First-principles data

[r2SCAN0] Na₆Ca₃Ge₃SeBr₁₇ (space group P1): calculated maximum gap around the Fermi energy = 2.889 eV, calculated ε(lowest unoccupied) − ε(highest occupied) = 2.074 eV, largest local spin magnetic moment μ_spin = 0.265 Bohr magnetons
[DD-PBE0] Bi₂InS₄I (space group C2/m): calculated maximum gap around the Fermi energy = 2.042 eV, calculated ε(lowest unoccupied) − ε(highest occupied) = 2.042 eV
[DD-r2SCANH] AgAlS₂ (space group P3m1): calculated maximum gap around the Fermi energy = 3.292 eV, calculated ε(lowest unoccupied) − ε(highest occupied) = 3.292 eV; vs expt.: AgAlS2 (chalcopyrite, I-42d): band gap 3.13 eV
[hybrid DFT (HSE06)] Ca4Al6O13 (space group I-43m), Y substituting for Ca, 1 in 8: calculated maximum gap around the Fermi energy = 5.198 eV, calculated ε(lowest unoccupied) − ε(highest occupied) = 0.000 eV